Calculated properties

amorphous ternary oxide containing gallium and zinc in a mole ratio of 1 to 2, Zn atom (bonded to 5 O; 3.12 Å from the defect) at an O vacancy holding two H (charge 0; as two H on metals; the missing O was bonded to 1 Ga and 3 Zn; nearest metals Zn at 2.0 Å, Ga at 2.2 Å, Zn at 2.3 Å, Zn at 2.3 Å and Ga at 3.3 Å) / r²SCAN (remark: such values missed their lab check; a learned potential made the glass) / zinc-67 quadrupolar coupling C_Q: 12.0 MHz / η_Q: 0.56
amorphous ternary oxide containing gallium and zinc in a mole ratio of 1 to 5, Zn atom (bonded to 4 O at 1.95 to 2.08 Å), quenched sample no. 6, free of defects / HSE06 on r2SCAN geometries (remark: such values missed their lab check; a learned potential made the glass) / zinc-67 quadrupolar coupling C_Q: -11.5 MHz